Compound & Symmetry & System & Functional & Result \\
\hline
La3NOSeS & Cm & - & r2SCAN meta-GGA & average ε∞ 5.823; orientationally averaged refractive index in the long-wavelength limit 2.413 \\
Ti4InO2S & P-6m2 & - & DFT (PBEsol) & lowest zone-centre optic mode frequency (negative when imaginary) 81.43 1/cm; phonon-limited in-plane resistivity ρab at room temperature 62.58 micro-ohm cm; phonon-induced electrical resistivity in the c direction at room temperature 123.1 micro-ohm cm; λ 0.971; 300 K electron mean free path 1.686 nm \\
ZrTi2Ru3 & P4/mmm & - & OFR2 & volume per atom 15.2 Å^3/atom \\
CsScO2 & P63/mmc & on the lattice of CsLuO2 & HSE06 hybrid DFT & calculated minimum direct band gap 4.194 eV \\